Simulation summary

Task: estimate the r²SCAN+rVV10 result for Ruddlesden-Popper-type Sr₂TiO₄ with 2 La and 2 Sc substituting for Sr and Ti, respectively, per 4 formula units (lowest arrangement found, stress-free, space group Pc) (remark: not checked against measurements).
Answer: ⟨Sr–X⟩ bond length 2.659 Å, shortest bond distance involving strontium 2.396 Å, CN_eff(Sr) 7.9, maximum strontium offset with respect to its site in the ideal structure 0.06 Å, ⟨La–X⟩ bond length 2.526 Å and shortest bond distance involving lanthanum 2.327 Å

Task: estimate the r2SCAN meta-GGA result for an O atom (bonded to 1 In, 1 Ga and 2 Zn; 3.82 Å from the defect) at an O vacancy holding two H (charge +2; as one H on metal and a hydroxyl; the missing O was bonded to 1 In, 1 Ga and 1 Zn; nearest metals Ga at 1.6 Å, Zn at 2.0 Å, Zn at 3.0 Å, In at 3.0 Å and In at 3.6 Å) in low-density amorphous structure of InGaZnO₄ at 5.24 grams per cubic centimetre (remark: not checked against measurements; a learned potential made the glass; without the cell's charged background, about 0.2 eV higher per unit of positive charge; with the core hole its sign may differ).
Answer: initial-state O 1s binding energy relative to the average for oxygen in the defect-free film 0.18 eV and O 1s binding energy shift in the initial-state approximation, relative to the same atom without the defect 0.09 eV